First-principles data

r²SCAN predicts that AgVF$_{6}$ [P4$_{2}$/mcm] (remark: elastically unstable) has an elastic constant (C11) of 61.7 GPa, an elastic constant (C12) of 41.5 GPa, an elastic constant (C13) of 32.7 GPa, an elastic constant (C33) of 61.2 GPa, an elastic constant (C44) of -1.9 GPa and an elastic constant (C66) of 4.7 GPa.
r²SCAN predicts that BiGaSeO6 [P-31c] has an elastic constant (C11) of 299 GPa, an elastic constant (C12) of 132 GPa, an elastic constant (C13) of 99.7 GPa, an elastic constant (C33) of 206 GPa, an elastic constant (C44) of 79.8 GPa and an elastic constant (C15) of 31.6 GPa.
r²SCAN gives Cs$_{3}$Re$_{4}$O$_{4}$(PO$_{4}$)$_{3}$ [P$\bar{4}$3m] an elastic constant (C11) of 162 GPa, an elastic constant (C12) of 17.4 GPa and an elastic constant (C44) of 16.7 GPa.
r²SCAN predicts that Ba$_{2}$MgPd$_{4}$Ga$_{3}$ [P$\bar{4}$m2] has an elastic constant (C11) of 103 GPa, an elastic constant (C12) of 46.9 GPa, an elastic constant (C13) of 60.3 GPa, an elastic constant (C33) of 88.2 GPa, an elastic constant (C44) of 26.2 GPa and an elastic constant (C66) of 11.2 GPa.
r²SCAN predicts that Na$_{2}$WTe$_{4}$O$_{12}$ [C2/c] has an elastic constant (C11) of 98.3 GPa, an elastic constant (C12) of 39.9 GPa, an elastic constant (C13) of 26.8 GPa, an elastic constant (C22) of 58.4 GPa, an elastic constant (C23) of 12.7 GPa and an elastic constant (C33) of 62.7 GPa.
r2SCAN+rVV10 gives Ba$_{7}$Fe$_{6}$S$_{14}$ [C2/c] an elastic constant (C44) of 20.5 GPa, an elastic constant (C55) of 14.3 GPa, an elastic constant (C66) of 16.7 GPa, an elastic constant (C15) of 2.0 GPa, an elastic constant (C25) of -0.5 GPa and an elastic constant (C35) of -0.6 GPa.
r²SCAN gives Y$_{3}$Ni$_{2}$Ge$_{4}$ [C2/m] an elastic constant (C44) of 59.4 GPa, an elastic constant (C55) of 67.2 GPa, an elastic constant (C66) of 57.2 GPa, an elastic constant (C15) of -17.4 GPa, an elastic constant (C25) of -17.5 GPa and an elastic constant (C35) of -23.0 GPa.
r²SCAN predicts that Y2Pd2Sn [Immm] has an elastic constant (C44) of 14.9 GPa, an elastic constant (C55) of 32.5 GPa and an elastic constant (C66) of 49.7 GPa.
r²SCAN predicts that ordered Mg$_{0.5}$Zn$_{1.5}$Ga [Immm] has an elastic constant (C11) of 120 GPa, an elastic constant (C12) of 63.4 GPa, an elastic constant (C13) of 27.6 GPa, an elastic constant (C22) of 98.7 GPa, an elastic constant (C23) of 37.6 GPa and an elastic constant (C33) of 152 GPa.
r²SCAN gives double perovskite Sr$_{2}$YRuO$_{6}$ an elastic constant (C11) of 232 GPa, an elastic constant (C12) of 129 GPa, an elastic constant (C13) of 93.8 GPa, an elastic constant (C22) of 233 GPa, an elastic constant (C23) of 80.3 GPa and an elastic constant (C33) of 278 GPa.
r²SCAN predicts that Pt$_{3}$Si [P4/mbm] has an elastic constant (C11) of 293 GPa, an elastic constant (C12) of 200 GPa, an elastic constant (C13) of 196 GPa, an elastic constant (C33) of 388 GPa, an elastic constant (C44) of 88.6 GPa and an elastic constant (C66) of 87.5 GPa.
r²SCAN predicts that Rh$_{2}$Ir$_{7}$ [P$\bar{3}$1m] has an elastic constant (C11) of 684 GPa, an elastic constant (C12) of 209 GPa, an elastic constant (C13) of 184 GPa, an elastic constant (C33) of 703 GPa, an elastic constant (C44) of 203 GPa and an elastic constant (C15) of 39.9 GPa.
r2SCAN+rVV10 gives C$_{13}$H$_{7}$Cl$_{2}$FO$_{2}$ [P2$_{1}$] an elastic constant (C46) of 0.3 GPa.
r²SCAN gives La$_{3}$Tl$_{5}$ [Cmcm] an elastic constant (C11) of 81.8 GPa, an elastic constant (C12) of 38.0 GPa, an elastic constant (C13) of 42.5 GPa, an elastic constant (C22) of 85.5 GPa, an elastic constant (C23) of 33.7 GPa and an elastic constant (C33) of 84.9 GPa.
r²SCAN predicts that MgSc$_{5}$N$_{6}$ [C2/m] has an elastic constant (C46) of -8.9 GPa.
r2SCAN+rVV10 predicts that ordered Sr$_{0.5}$Ca$_{0.5}$SbAs [Pm] has an elastic constant (C44) of 16.9 GPa, an elastic constant (C55) of 28.2 GPa, an elastic constant (C66) of 36.2 GPa, an elastic constant (C15) of -5.4 GPa, an elastic constant (C25) of -1.1 GPa and an elastic constant (C35) of 0.0 GPa.
r²SCAN gives CoGa$_{5}$ [I4/mcm] an elastic constant (C11) of 150 GPa, an elastic constant (C12) of 38.1 GPa, an elastic constant (C13) of 75.5 GPa, an elastic constant (C33) of 228 GPa, an elastic constant (C44) of 29.0 GPa and an elastic constant (C66) of 46.8 GPa.
r²SCAN gives CoNi$_{3}$ [Imm2] an elastic constant (C44) of 71.4 GPa, an elastic constant (C55) of 81.7 GPa and an elastic constant (C66) of 60.3 GPa.
r²SCAN predicts that Nd$_{2}$Ti$_{4}$O$_{11}$ [C2/c] has an elastic constant (C46) of 2.8 GPa.
r²SCAN gives Co2Ni [C2/m] an elastic constant (C11) of 381 GPa, an elastic constant (C12) of 146 GPa, an elastic constant (C13) of 151 GPa, an elastic constant (C22) of 373 GPa, an elastic constant (C23) of 168 GPa and an elastic constant (C33) of 343 GPa.
r²SCAN gives Ti4Co5Cu [P4/mmm] an elastic constant (C11) of 276 GPa, an elastic constant (C12) of 115 GPa, an elastic constant (C13) of 102 GPa, an elastic constant (C33) of 286 GPa, an elastic constant (C44) of 98.9 GPa and an elastic constant (C66) of 112 GPa.
r²SCAN gives Mg$_{3}$Au [P6$_{3}$/mmc] an elastic constant (C11) of 110 GPa, an elastic constant (C12) of 59.0 GPa, an elastic constant (C13) of 25.8 GPa, an elastic constant (C33) of 139 GPa and an elastic constant (C44) of 32.0 GPa.
r²SCAN gives SrCo$_{4}$As$_{12}$ [Im$\bar{3}$] an elastic constant (C11) of 236 GPa, an elastic constant (C12) of 52.4 GPa and an elastic constant (C44) of 69.1 GPa.
r²SCAN predicts that Y$_{3}$Co$_{2}$Sn$_{4}$ [C2/m] has an elastic constant (C46) of 7.4 GPa.
r²SCAN gives La$_{8}$Co$_{2}$C [C2/m] an elastic constant (C44) of 6.2 GPa, an elastic constant (C55) of 17.9 GPa, an elastic constant (C66) of 7.6 GPa, an elastic constant (C15) of -10.4 GPa, an elastic constant (C25) of -6.8 GPa and an elastic constant (C35) of -2.8 GPa.
r²SCAN predicts that GdCu5 [F-43m] has an elastic constant (C11) of 172 GPa, an elastic constant (C12) of 94.2 GPa and an elastic constant (C44) of 33.5 GPa.
r²SCAN predicts that Y$_{5}$ScAl$_{4}$ [P4/mmm] has an elastic constant (C11) of 88.5 GPa, an elastic constant (C12) of 44.9 GPa, an elastic constant (C13) of 51.1 GPa, an elastic constant (C33) of 78.8 GPa, an elastic constant (C44) of 65.9 GPa and an elastic constant (C66) of 60.2 GPa.
r²SCAN predicts that BaMg11Al [C2/m] has an elastic constant (C46) of -0.5 GPa.
r²SCAN gives BaInAl [Pnma] an elastic constant (C44) of 37.8 GPa, an elastic constant (C55) of 34.1 GPa and an elastic constant (C66) of 32.8 GPa.
r2SCAN+rVV10 gives Ta$_{2}$PtSe$_{7}$ [C2/m] an elastic constant (C44) of 46.5 GPa, an elastic constant (C55) of 22.3 GPa, an elastic constant (C66) of 11.6 GPa, an elastic constant (C15) of -0.5 GPa, an elastic constant (C25) of -2.9 GPa and an elastic constant (C35) of -20.4 GPa.
r²SCAN gives Nb$_{6}$CrGa [Pm$\bar{3}$] an elastic constant (C11) of 315 GPa, an elastic constant (C12) of 94.8 GPa and an elastic constant (C44) of 71.3 GPa.
r2SCAN+rVV10 gives C12H14N2O6P2Zn [P-1] an elastic constant (C45) of 3.1 GPa, an elastic constant (C46) of -4.6 GPa and an elastic constant (C56) of -0.1 GPa.